FePb [P6/mmm] (spins 120° order) was studied in WC, where its magnetization M equals 0.00 Bohr magnetons per atom.
Within optPBE-vdW, MnFe5Ni2 [I4/mmm, #139] is found to have a magnetization M of 1.91 Bohr magnetons per atom.
Within PBEsol+U+SOC, Rb2MoOCl5 [I4mm, #107] is found to have a magnetization M of 0.11 Bohr magnetons per atom.
Within AM05, FeCo9Pt2 [P3m1, #156] ((11-20)-plane biaxial strain: +3%) is found to have a magnetization M of 1.55 Bohr magnetons per atom.
Within DFT-PBEsol, Y2MnPd4As3 [P-4m2, #115] is found to have a magnetization M of 0.44 Bohr magnetons per atom.
RuPd3Ge2Si2 [P4mm, #99] ((001)-plane biaxial strain: +1.5%) was studied in BLYP, where its magnetization M equals 0.07 Bohr magnetons per atom.
GaMnIr2 [P4/mmm] (spins parallel) was studied in DFT (r2SCAN), where its magnetization M equals 1.00 Bohr magnetons per atom.
LaCoGe [P4/nmm, #129] was studied in DFT (LDA), where its magnetization M equals 0.14 Bohr magnetons per atom.
VSnS2Se2 [Pm, #6] ((100)-plane biaxial strain: +3%) was studied in rev-vdW-DF2, where its magnetization M equals 0.10 Bohr magnetons per atom.
Within DFT (r2SCAN), CsScMnBr6 [P312, #149] is found to have a magnetization M of 0.56 Bohr magnetons per atom.
Within DFT-PBEsol, Ba3V2O7 [I4/mmm] is found to have a magnetization M of 0.04 Bohr magnetons per atom.
Within DFT (LDA), SrCo3B [Imma, #74] is found to have a magnetization M of 0.64 Bohr magnetons per atom.